DFT results

Formula & Space group & Method & Bulk modulus [GPa] \\
\hline
TaPt6Sn & P4/mmm & DFT (PBEsol) & 246 \\
HfTiCu4In2 & P4/mmm, tetragonal & PET-OMat-S (machine-learned potential) & 117 \\
LaScV2O8 & I-4m2, tetragonal & PET-MAD-S 1.6 (machine-learned potential) & 119 \\
Cd2TiSe2S2 & Fmm2, orthorhombic & PET-OMAD-S (machine-learned potential) & 23 \\
Hg3ZnSTe3 & R3m, rhombohedral & DFT (PBEsol) & 46 \\
TiTa3Nb2N6 & R32, rhombohedral & PET-OMat-S (machine-learned potential) & 322 \\
Ba2Sb2O5 & P21/c, monoclinic & DFT (PBEsol) & 60 \\
YHfN2 & R-3m, rhombohedral & DFT (PBEsol) & 225 \\